formula  space group  functional  result
Cu₂Ga₂Hf  #129  r²SCAN  average Bader volume of Hf 15.4 Å^3; average Bader volume of Cu 14.6 Å^3; average Bader volume of Ga 15.4 Å^3
Ir₇Sc₄Si₆  #229  r²SCAN  average Bader volume of Sc 9.8 Å^3; average Bader volume of Ir 20.3 Å^3; average Bader volume of Si 12.9 Å^3
PdSe  #84  r²SCAN  average Bader volume of Pd 19.1 Å^3; average Bader volume of Se 21.0 Å^3
BaF₆MgRb₂  #14  r²SCAN  average Bader volume of Rb 25.8 Å^3; average Bader volume of Ba 23.8 Å^3; average Bader volume of Mg 4.5 Å^3; average Bader volume of F 16.6 Å^3
Ag₂NiO₃  #164  r2SCAN+U  average Bader volume of Ag 14.1 Å^3; average Bader volume of Ni 8.3 Å^3; average Bader volume of O 10.3 Å^3
Ca2PdP3  Fmmm  r²SCAN  average Bader volume of Ca 13.5 Å^3; average Bader volume of Pd 22.9 Å^3; average Bader volume of P 23.2 Å^3
IrNiTa  #194  r²SCAN  average Bader volume of Ta 12.1 Å^3; average Bader volume of Ni 11.6 Å^3; average Bader volume of Ir 18.1 Å^3
Zr2NbPt9  P4/mmm  r²SCAN  average Bader volume of Zr 11.5 Å^3; average Bader volume of Nb 11.9 Å^3; average Bader volume of Pt 17.6 Å^3
La2Mg3Cu2  C2/m  r²SCAN  average Bader volume of La 26.5 Å^3; average Bader volume of Mg 16.8 Å^3; average Bader volume of Cu 31.5 Å^3
COSc₂  #59  r²SCAN  average Bader volume of Sc 9.2 Å^3; average Bader volume of C 16.2 Å^3; average Bader volume of O 13.3 Å^3
F₅Mo  #12  r2SCAN+U+rVV10  average Bader volume of Mo 9.1 Å^3; average Bader volume of F 14.2 Å^3
Ce₂N₄W  #139  r²SCAN  average Bader volume of Ce 17.4 Å^3; average Bader volume of W 9.3 Å^3; average Bader volume of N 12.9 Å^3
Ba₄NiO₁₂Re₂  #166  r2SCAN+U  average Bader volume of Ba 21.3 Å^3; average Bader volume of Ni 8.9 Å^3; average Bader volume of Re 8.5 Å^3; average Bader volume of O 12.4 Å^3
CdCr₄MnS₈  #216  r²SCAN  average Bader volume of Cd 19.4 Å^3; average Bader volume of Mn 14.3 Å^3; average Bader volume of Cr 9.8 Å^3; average Bader volume of S 23.9 Å^3
ClEuHfO₃  #12  r²SCAN  average Bader volume of Eu 16.1 Å^3; average Bader volume of Hf 10.3 Å^3; average Bader volume of O 14.9 Å^3; average Bader volume of Cl 29.6 Å^3
Br₆Cl₂Pb₃Sn  #12  r2SCAN+rVV10  average Bader volume of Pb 25.1 Å^3; average Bader volume of Sn 23.3 Å^3; average Bader volume of Br 39.9 Å^3; average Bader volume of Cl 35.1 Å^3
NbReSi  #189  r²SCAN  average Bader volume of Nb 13.0 Å^3; average Bader volume of Re 18.2 Å^3; average Bader volume of Si 13.4 Å^3
Ba2CeMoO6  I4/m  r2SCAN+U  average Bader volume of Ba 23.1 Å^3; average Bader volume of Ce 15.0 Å^3; average Bader volume of Mo 10.4 Å^3; average Bader volume of O 13.8 Å^3
La₃Zn₄Zr  #123  r²SCAN  average Bader volume of La 25.2 Å^3; average Bader volume of Zr 18.4 Å^3; average Bader volume of Zn 24.7 Å^3
CoFe₃  #74  r²SCAN  average Bader volume of Fe 11.4 Å^3; average Bader volume of Co 11.8 Å^3
FeNpO₆Pb  #163  r2SCAN+U  average Bader volume of Pb 21.9 Å^3; average Bader volume of Fe 7.8 Å^3; average Bader volume of Np 13.4 Å^3; average Bader volume of O 15.1 Å^3
Mo₂Nb  #69  r²SCAN  average Bader volume of Nb 15.5 Å^3; average Bader volume of Mo 16.7 Å^3
AlCuPdZr  #216  r²SCAN  average Bader volume of Zr 13.4 Å^3; average Bader volume of Pd 22.5 Å^3; average Bader volume of Cu 16.3 Å^3; average Bader volume of Al 11.0 Å^3
GePtTb  #62  r²SCAN  average Bader volume of Tb 16.2 Å^3; average Bader volume of Pt 24.4 Å^3; average Bader volume of Ge 17.7 Å^3